DFT results

crystal, space group, method, mean atomic volume [Å³ per atom]
NiAgIn, F-43m, MS2, 17.8